Calculations on O at a vacancy of Ni near Ni on Al's site in Al3Ni2 (P-3m1, trigonal) (substituting one 2d Al atom) with DFT-PBEsol (remark: not checked against measurements) yield a formation energy relative to that of interstitial O next to a vacancy of Al, vacancy on the 2d Al site of -0.67 eV.